| compound | space group | method | result |
|---|---|---|---|
| La3PtSe2 | Immm | r2SCAN+rVV10 | modulus of rigidity 28.2 GPa; Young's modulus of elasticity 74.7 GPa; Poisson's ratio (μ) 0.32; density ρ 7.50 g/cm³; bulk modulus under hydrostatic loading 70.5 GPa; universal anisotropy index A^U 0.40 |
| CsBe2NpCl8 | R-3 | r2SCAN+rVV10 | site-resolved magnetic moment (Np) 3.70 μ_B |
| Ba₃RuO₇ | P4/mbm | r2SCAN | Re ε_r at 633 nm wavelength 2.2; imaginary permittivity ε″ at 633 nm 5.9 |
| CmZnAsO | P4/nmm | r2SCAN | 4s orbital population per As atom (occupied states) 1.7; normalized first moment of the occupied As 4s projected density of states about the VBM -10.83 eV; 4p orbital population per As atom (occupied states) 4.4; normalized first moment of the occupied As 4p projected density of states about the VBM -2.70 eV; 2p orbital population per O atom (occupied states) 4.8; normalized first moment of the occupied O 2p projected density of states about the VBM -4.33 eV |
| Na₂Sc₂PaSe₆ | C2/m | r2SCAN+rVV10 | effective mass of electrons 1.10 m0 |
| ScNbC2 | P63/mmc | r2SCAN | unscreened Drude plasma frequency ħω_p 3.43 eV; minimum unscreened ħω_p over polarizations 3.10 eV; energy of the lowest-lying plasmon 2.87 eV; width of the transparent region above the plasmon frequency 0.00 eV; −ε′/ε″ (633 nm) 0.12; percentage of solar radiation absorbed by an opaque slab 49 % |
| K3La2CeO6 | C2/m | r2SCAN+U | electron density-of-states effective mass 1.2 m0; effective conduction band density of states (300 K) 3.4e+19 per cm³; energy difference from the first conduction band to the next with the same spin 0.42 eV; separation between E_c↑ and E_c↓ 0.06 eV; valence-band density-of-states effective mass 19 m0; 300 K effective density of valence-band states N_V 2.1e+21 per cm³ |
| LiTl2CuCl4 | Fddd | r2SCAN+rVV10 | E_form -1.25 eV atom⁻¹ |
| SrCa(SO4)2 | P-3m1 | r2SCAN | bulk modulus divided by modulus of rigidity 2.41; longitudinal sound velocity 5.77 km s⁻¹; transverse sound velocity 2.98 km s⁻¹; mean sound velocity v_m 3.34 km s⁻¹; Debye temperature (Θ_D) 404 K; minimum lattice thermal conductivity κ_min 1.1 W/mK |
| C26H20N6 | P-1 | r2SCAN+rVV10 | effective mass of holes at 8° to the c-axis 2.2 m0; hole effective mass at 28° from the normal to the bc plane 6.0 m0; hole effective mass along a direction 13° from [11̄0] 10 m0 |
| Yb₃Co₂H₁₂ | P3̄m1 | r2SCAN | computed energy gap including spin-orbit interaction 0.00 eV |
| Cs₃SrCd₂Cl₉ | P3̄m1 | r2SCAN+rVV10 | hull distance 13 meV per atom; E_coh 3.39 eV atom⁻¹; density ρ 3.73 g/cm³ |
| Pt2AuZn6 | C2/m | r2SCAN | d_NN(Pt–Zn) 2.65 Å; d_NN(Au–Zn) 2.70 Å |
| Ruddlesden-Popper Ca₂LaMn₂O₇ | I4/mmm | r2SCAN+U | volume per atom 11.8 Å^3/atom |
| KLi₃Ca₄Cl₁₂ | Im3̄ | r2SCAN+rVV10 shifted to the HSE06 gap | long-wavelength index of refraction 1.66; electronic dielectric constant 2.76; index of refraction n for 589 nm light 1.68; Abbe's number 46; direct absorption onset at α = 1 μm⁻¹ 6.93 eV; computed energy difference ΔE (absorption onset minus band gap) 0.14 eV |
| KAgBaCl₄ | P2₁/m | r2SCAN+rVV10 shifted to the HSE06 gap | long-wavelength index of refraction 1.73; electronic dielectric constant 3.00; index of refraction n for 589 nm light 1.76; long-wavelength birefringence 0.050; double refraction for 589 nm light 0.054; Abbe's number 40 |